r²SCAN+rVV10//rev-vdW-DF2 predicts that CHCCCHCHC adsorbed on Rh(211) (remark: the same calculation in rev-vdW-DF2 missed its lab check; the slab's lower magnetic state isn't used) has a formation energy relative to CH$_{4}$(g) and H$_{2}$(g) of 6.47 eV.